| compound | case | functional | remark | distance from the added H to the nearest Sc (after relaxation) [Å] | distance from the added H to the nearest N (after relaxation) [Å] | distance from the added H to the nearest Al (after relaxation) [Å] |
|---|---|---|---|---|---|---|
| short-circuited Pt(111)/wurtzite Al₀.₆₇Sc₀.₃₃N(0001)/Pt(111) capacitor | 8 cation planes thick, ordered alloy with zigzag chains of the rarer cation, fcc Pt strained to fit the film, abrupt single-domain model, polarized from bottom to top, with one added H atom in the layer of cation plane 7 from the bottom, one per 55 Å², neutral cell | r2SCAN+rVV10 | not checked against measurements | 2.18 | 1.03 | 2.10 |